First-principles data

Ga3As2Sb (space group C2) by GLLB-SC -> theoretical bandgap 0.58 eV